r2SCAN+rVV10 predicts that polar orthorhombic (Pca21) HfO2 with Ti on 12.5% of the cation sites ((111) film, +2% biaxial strain, one Hf28Ti4O64 SQS) has a mean Born effective charge of Ti of 5.36 e, a mean Born effective charge of Hf of 5.26 e and a mean Born effective charge of O of -2.64 e.

DFT-HSE06 gives the complex formed by substitutional O on the C site and substitutional O on the C site (O_C–O_C) in 4H-CSi (most favourable atomic arrangement for each defect charge) (remark: not checked against measurements) a transition level above valence band (0/-1) of 3.09 eV, a pressure coefficient of the transition level's height above the valence band (0/-1) of -1 meV/GPa and a pressure coefficient of the transition level's depth below the conduction band (0/-1) of 3 meV/GPa.

optB88-vdW//rev-vdW-DF2 predicts that the reaction SiH4* + Cl* → SiH3* + HCl* on Ni/Si-terminated NiSi(010) (axes b < a < c) (remark: the same calculation in rev-vdW-DF2 missed its lab check) has an activation barrier from the separately adsorbed reactants of 1.21 eV.

DFT-HSE06 gives interstitial oxygen near the interface between amorphous HfO2 and the underlying amorphous InGaZn4O7 (7.1 Å into the amorphous InGaZn4O7 from interface 1, bonded to 1 In + 1 O + 1 Zn at charge 0, bonded to 1 Ga + 1 In + 1 Zn at charge -2, Fermi level at the VBM of amorphous InGaZn4O7, against O2 molecules) (remark: one site in one model; the defect moves or rebonds away from this site; not checked against measurements) a formation energy (charge -1) of 2.96 eV.

rev-vdW-DF2 gives one Al atom replacing one Si atom 1.9 Å under the Si-terminated (011) face of PtSi (indexed with b < a < c) (remark: this method missed its lab check on pure metals) a substitution energy (Al taken from solid Al, Si returned to solid Si) of -0.57 eV and a segregation energy (from the like site 5.1 Å deep, negative if this site is favored) of 0.27 eV.

DFT-r2SCAN predicts that substitutional Cd on the In site (Cd_In) in bixbyite In2O3 (Ia-3) (most favourable atomic arrangement for each defect charge) (remark: the supercell may bias an open shell's anisotropy; not checked against measurements) has a slope of the formation energy with tensile biaxial strain in the (001) plane (charge 0, minimum over orientations) of -33 meV/%, a slope of the formation energy with tensile biaxial strain in the (001) plane (charge 0, maximum over orientations) of -23 meV/%, a slope of the formation energy with tensile strain under uniaxial stress along [110] (charge 0, minimum over orientations) of -21 meV/% and a slope of the formation energy with tensile strain under uniaxial stress along [110] (charge 0, maximum over orientations) of 5 meV/%.

scalar-relativistic r2SCAN gives a pair of neutral Zn and Pb atoms in vacuum (lowest-energy state found, ratio of the interatomic potential to the unscreened nuclear repulsion) (remark: not checked against measurements) a screening function (0.8 Å apart) of 0.0120, a screening function (0.9 Å apart) of 0.00838 and a screening function (1 Å apart) of 0.00588.

RPBE-D3//r2SCAN+rVV10 predicts that SiMe3Cl adsorbed on Si(110), with one H on each top Si atom (molecular adsorbate, areal density 0.80 nm⁻²) (remark: not checked against measurements) has an adsorption energy (negative if bound) of -0.31 eV.